HSE06 + spin-orbit coupling run on laurionite-type strontium hydroxide iodide, conduction electrons finished: Seebeck coefficient at 600 K and a carrier concentration of 1e+18 cm⁻³ = -433 μV K⁻¹, Seebeck coefficient at 600 K and a carrier concentration of 1e+19 cm⁻³ = -240 μV K⁻¹, Seebeck coefficient at 600 K and a carrier concentration of 1e+20 cm⁻³ = -88 μV K⁻¹
r²SCAN + spin-orbit coupling run on YWN3 in P21/m, conduction electrons finished: Seebeck coefficient at 600 K and a carrier concentration of 1e+18 cm⁻³ = -539 μV K⁻¹, Seebeck coefficient at 600 K and a carrier concentration of 1e+19 cm⁻³ = -342 μV K⁻¹, Seebeck coefficient at 600 K and a carrier concentration of 1e+20 cm⁻³ = -160 μV K⁻¹, Seebeck coefficient at 600 K and a carrier concentration of 1e+21 cm⁻³ = -42 μV K⁻¹
r²SCAN + spin-orbit coupling run on tin(II) phenylphosphonate in Cc, conduction electrons finished: Seebeck coefficient at 600 K and a carrier concentration of 1e+18 cm⁻³ = -746 μV K⁻¹, Seebeck coefficient at 600 K and a carrier concentration of 1e+19 cm⁻³ = -548 μV K⁻¹, Seebeck coefficient at 600 K and a carrier concentration of 1e+20 cm⁻³ = -350 μV K⁻¹, Seebeck coefficient at 600 K and a carrier concentration of 1e+21 cm⁻³ = -152 μV K⁻¹
HSE06 + spin-orbit coupling run on KCdSb in P4/nmm, positive charge carriers (holes) finished: Seebeck coefficient at 600 K and a carrier concentration of 1e+18 cm⁻³ = -70 μV K⁻¹, Seebeck coefficient at 600 K and a carrier concentration of 1e+19 cm⁻³ = 54 μV K⁻¹, Seebeck coefficient at 600 K and a carrier concentration of 1e+20 cm⁻³ = 151 μV K⁻¹, Seebeck coefficient at 600 K and a carrier concentration of 1e+21 cm⁻³ = 62 μV K⁻¹
HSE06 + spin-orbit coupling run on TlLuTe2 in R-3m, positive charge carriers (holes) finished: Seebeck coefficient at 600 K and a carrier concentration of 1e+18 cm⁻³ = 368 μV K⁻¹, Seebeck coefficient at 600 K and a carrier concentration of 1e+19 cm⁻³ = 183 μV K⁻¹, Seebeck coefficient at 600 K and a carrier concentration of 1e+20 cm⁻³ = 61 μV K⁻¹
HSE06 + spin-orbit coupling run on CdBeSe2 in I-42d, positive charge carriers (holes) finished: Seebeck coefficient at 600 K and a carrier concentration of 1e+18 cm⁻³ = 607 μV K⁻¹, Seebeck coefficient at 600 K and a carrier concentration of 1e+19 cm⁻³ = 411 μV K⁻¹, Seebeck coefficient at 600 K and a carrier concentration of 1e+20 cm⁻³ = 227 μV K⁻¹, Seebeck coefficient at 600 K and a carrier concentration of 1e+21 cm⁻³ = 92 μV K⁻¹
r²SCAN + spin-orbit coupling run on NaCl-type tin monosulfide, conduction electrons (remark: The undoped crystal's own electrons and holes change the coefficient by 10 μV/K or more up to 10¹⁹ per cm³ at 300 K, up to 10²⁰ at 600 K and up to 10²⁰ at 900 K, and the second set's often at heavier doping and lower temperature too. Those values hang on the gap, and on giving electrons and holes the same relaxation time. r2SCAN usually makes a gap too narrow. HSE06 gives these bands a gap of 0.15 eV) finished: Seebeck coefficient at 600 K and a carrier concentration of 1e+18 cm⁻³ = -39 μV K⁻¹, Seebeck coefficient at 600 K and a carrier concentration of 1e+19 cm⁻³ = -96 μV K⁻¹, Seebeck coefficient at 600 K and a carrier concentration of 1e+20 cm⁻³ = -150 μV K⁻¹, Seebeck coefficient at 600 K and a carrier concentration of 1e+21 cm⁻³ = -53 μV K⁻¹
r²SCAN + spin-orbit coupling run on ZrP2Se6 in R3, conduction electrons finished: Seebeck coefficient at 600 K and a carrier concentration of 1e+18 cm⁻³ = -735 μV K⁻¹, Seebeck coefficient at 600 K and a carrier concentration of 1e+19 cm⁻³ = -537 μV K⁻¹, Seebeck coefficient at 600 K and a carrier concentration of 1e+20 cm⁻³ = -339 μV K⁻¹, Seebeck coefficient at 600 K and a carrier concentration of 1e+21 cm⁻³ = -145 μV K⁻¹
HSE06 + spin-orbit coupling run on calcium amide in P21/c, conduction electrons finished: Seebeck coefficient at 600 K and a carrier concentration of 1e+18 cm⁻³ = -487 μV K⁻¹, Seebeck coefficient at 600 K and a carrier concentration of 1e+19 cm⁻³ = -292 μV K⁻¹, Seebeck coefficient at 600 K and a carrier concentration of 1e+20 cm⁻³ = -120 μV K⁻¹
HSE06 + spin-orbit coupling run on ordered BeTe0.6Se0.4 in I-4m2, conduction electrons finished: Seebeck coefficient at 600 K and a carrier concentration of 1e+18 cm⁻³ = -540 μV K⁻¹, Seebeck coefficient at 600 K and a carrier concentration of 1e+19 cm⁻³ = -344 μV K⁻¹, Seebeck coefficient at 600 K and a carrier concentration of 1e+20 cm⁻³ = -168 μV K⁻¹, Seebeck coefficient at 600 K and a carrier concentration of 1e+21 cm⁻³ = -57 μV K⁻¹
r²SCAN + spin-orbit coupling run on 6H-SiC in P63mc, holes finished: Seebeck coefficient at 600 K and a carrier concentration of 1e+18 cm⁻³ = 686 μV K⁻¹, Seebeck coefficient at 600 K and a carrier concentration of 1e+19 cm⁻³ = 488 μV K⁻¹, Seebeck coefficient at 600 K and a carrier concentration of 1e+20 cm⁻³ = 291 μV K⁻¹, Seebeck coefficient at 600 K and a carrier concentration of 1e+21 cm⁻³ = 115 μV K⁻¹
r²SCAN + spin-orbit coupling run on ZnSnTeO6 in P321, positive charge carriers (holes) (remark: The holes are so heavy that they may hop rather than move in bands, which the calculation assumes) finished: Seebeck coefficient at 600 K and a carrier concentration of 1e+18 cm⁻³ = 833 μV K⁻¹, Seebeck coefficient at 600 K and a carrier concentration of 1e+19 cm⁻³ = 635 μV K⁻¹, Seebeck coefficient at 600 K and a carrier concentration of 1e+20 cm⁻³ = 437 μV K⁻¹, Seebeck coefficient at 600 K and a carrier concentration of 1e+21 cm⁻³ = 240 μV K⁻¹
r²SCAN + spin-orbit coupling run on Na5ReO6 in C2/m, positive charge carriers (holes) (remark: The holes are so heavy that they may hop rather than move in bands, which the calculation assumes) finished: Seebeck coefficient at 600 K and a carrier concentration of 1e+18 cm⁻³ = 915 μV K⁻¹, Seebeck coefficient at 600 K and a carrier concentration of 1e+19 cm⁻³ = 717 μV K⁻¹, Seebeck coefficient at 600 K and a carrier concentration of 1e+20 cm⁻³ = 518 μV K⁻¹, Seebeck coefficient at 600 K and a carrier concentration of 1e+21 cm⁻³ = 319 μV K⁻¹
r²SCAN + spin-orbit coupling run on InTeSe3 in P21/m, positive charge carriers (holes) (remark: The undoped crystal's own electrons and holes change the coefficient by 10 μV/K or more up to 10²¹ per cm³ at 300 K, up to 10²¹ at 600 K and up to 10²¹ at 900 K, and the second set's often at heavier doping and lower temperature too. Those values hang on the overlap, and on giving electrons and holes the same relaxation time. r2SCAN can close a real gap. HSE06 gives these bands no gap) finished: Seebeck coefficient at 600 K and a carrier concentration of 1e+18 cm⁻³ = 12 μV K⁻¹, Seebeck coefficient at 600 K and a carrier concentration of 1e+19 cm⁻³ = 13 μV K⁻¹, Seebeck coefficient at 600 K and a carrier concentration of 1e+20 cm⁻³ = 16 μV K⁻¹, Seebeck coefficient at 600 K and a carrier concentration of 1e+21 cm⁻³ = 37 μV K⁻¹
HSE06 + spin-orbit coupling run on BaGeTeO6 in P-31c, electrons finished: Seebeck coefficient at 600 K and a carrier concentration of 1e+18 cm⁻³ = -492 μV K⁻¹, Seebeck coefficient at 600 K and a carrier concentration of 1e+19 cm⁻³ = -296 μV K⁻¹, Seebeck coefficient at 600 K and a carrier concentration of 1e+20 cm⁻³ = -125 μV K⁻¹
HSE06 + spin-orbit coupling run on Ba2AuN in R-3m, conduction electrons finished: Seebeck coefficient at 600 K and a carrier concentration of 1e+18 cm⁻³ = -528 μV K⁻¹, Seebeck coefficient at 600 K and a carrier concentration of 1e+19 cm⁻³ = -332 μV K⁻¹, Seebeck coefficient at 600 K and a carrier concentration of 1e+20 cm⁻³ = -155 μV K⁻¹, Seebeck coefficient at 600 K and a carrier concentration of 1e+21 cm⁻³ = -55 μV K⁻¹
HSE06 + spin-orbit coupling run on CuAuAl2O4 in P-6m2, holes finished: Seebeck coefficient at 600 K and a carrier concentration of 1e+18 cm⁻³ = 698 μV K⁻¹, Seebeck coefficient at 600 K and a carrier concentration of 1e+19 cm⁻³ = 500 μV K⁻¹, Seebeck coefficient at 600 K and a carrier concentration of 1e+20 cm⁻³ = 304 μV K⁻¹, Seebeck coefficient at 600 K and a carrier concentration of 1e+21 cm⁻³ = 125 μV K⁻¹
r²SCAN + spin-orbit coupling run on strontium dialuminate in C2/c, positive charge carriers (holes) finished: Seebeck coefficient at 600 K and a carrier concentration of 1e+18 cm⁻³ = 717 μV K⁻¹, Seebeck coefficient at 600 K and a carrier concentration of 1e+19 cm⁻³ = 518 μV K⁻¹, Seebeck coefficient at 600 K and a carrier concentration of 1e+20 cm⁻³ = 319 μV K⁻¹, Seebeck coefficient at 600 K and a carrier concentration of 1e+21 cm⁻³ = 107 μV K⁻¹
r²SCAN + spin-orbit coupling run on Y2MgF8 in C2/m, positive charge carriers (holes) (remark: The holes are so heavy that they may hop rather than move in bands, which the calculation assumes) finished: Seebeck coefficient at 600 K and a carrier concentration of 1e+18 cm⁻³ = 847 μV K⁻¹, Seebeck coefficient at 600 K and a carrier concentration of 1e+19 cm⁻³ = 649 μV K⁻¹, Seebeck coefficient at 600 K and a carrier concentration of 1e+20 cm⁻³ = 450 μV K⁻¹, Seebeck coefficient at 600 K and a carrier concentration of 1e+21 cm⁻³ = 250 μV K⁻¹
r²SCAN + spin-orbit coupling run on Ag3ZrF7 in Cm, conduction electrons finished: Seebeck coefficient at 600 K and a carrier concentration of 1e+18 cm⁻³ = -539 μV K⁻¹, Seebeck coefficient at 600 K and a carrier concentration of 1e+19 cm⁻³ = -342 μV K⁻¹, Seebeck coefficient at 600 K and a carrier concentration of 1e+20 cm⁻³ = -159 μV K⁻¹, Seebeck coefficient at 600 K and a carrier concentration of 1e+21 cm⁻³ = -44 μV K⁻¹
r²SCAN + spin-orbit coupling run on In2SnO5 in Cmcm, positive charge carriers (holes) finished: Seebeck coefficient at 600 K and a carrier concentration of 1e+18 cm⁻³ = 795 μV K⁻¹, Seebeck coefficient at 600 K and a carrier concentration of 1e+19 cm⁻³ = 596 μV K⁻¹, Seebeck coefficient at 600 K and a carrier concentration of 1e+20 cm⁻³ = 399 μV K⁻¹, Seebeck coefficient at 600 K and a carrier concentration of 1e+21 cm⁻³ = 205 μV K⁻¹
HSE06 + spin-orbit coupling run on CaAl2Se4 in Cccm, positive charge carriers (holes) finished: Seebeck coefficient at 600 K and a carrier concentration of 1e+18 cm⁻³ = 672 μV K⁻¹, Seebeck coefficient at 600 K and a carrier concentration of 1e+19 cm⁻³ = 474 μV K⁻¹, Seebeck coefficient at 600 K and a carrier concentration of 1e+20 cm⁻³ = 281 μV K⁻¹, Seebeck coefficient at 600 K and a carrier concentration of 1e+21 cm⁻³ = 112 μV K⁻¹
HSE06 + spin-orbit coupling run on Ba2ZnSc(BO3)3 in P-1, positive charge carriers (holes) (remark: The holes are so heavy that they may hop rather than move in bands, which the calculation assumes) finished: Seebeck coefficient at 600 K and a carrier concentration of 1e+18 cm⁻³ = 798 μV K⁻¹, Seebeck coefficient at 600 K and a carrier concentration of 1e+19 cm⁻³ = 600 μV K⁻¹, Seebeck coefficient at 600 K and a carrier concentration of 1e+20 cm⁻³ = 401 μV K⁻¹, Seebeck coefficient at 600 K and a carrier concentration of 1e+21 cm⁻³ = 201 μV K⁻¹
r²SCAN + spin-orbit coupling run on SrLaAgSe2S in Cmcm, positive charge carriers (holes) finished: Seebeck coefficient at 600 K and a carrier concentration of 1e+18 cm⁻³ = 662 μV K⁻¹, Seebeck coefficient at 600 K and a carrier concentration of 1e+19 cm⁻³ = 464 μV K⁻¹, Seebeck coefficient at 600 K and a carrier concentration of 1e+20 cm⁻³ = 272 μV K⁻¹, Seebeck coefficient at 600 K and a carrier concentration of 1e+21 cm⁻³ = 121 μV K⁻¹